Compound & Case & Functional & Remark & Adsorption energy (negative if bound) [eV] \\
\hline
C2H6 adsorbed on hydroxylated monoclinic HfO2(-111), with 2.3 terminal OH and 2.3 bridging OH per nm² & coverage 0.76 per nm², intact & rev-vdW-DF2//r²SCAN+rVV10 & not checked against measurements & -0.28 \\
PH₃ on the GaN(0001) surface with 3/4 ML OH and 1/4 ML H₂O on the top Ga atoms & coverage 0.95 × 10¹⁴ cm⁻², molecular state & RPBE-D3//r²SCAN+rVV10 & not checked against measurements; the slab has an unscreened polarization field; the surface is metastable, as it has a lower form & -0.25 \\
HF adsorbed on Ge(100)-(2×1), with one Cl on each dimer atom & coverage 0.78 per nm², intact & RPA+rSE@PBEsol//r²SCAN+rVV10 & not checked against measurements & -0.42 \\
trimethyl(pyrrolidino)silane adsorbed on amorphous Si3N4 with 4.3 NH2 and 4.3 NH per nm² & coverage 0.86 × 10¹⁴ cm⁻², molecular state & ωB97M-V//r²SCAN+rVV10 & not checked against measurements; one small patch, and a learned potential made the glass; the surface is metastable, as it has a lower form & -0.92 \\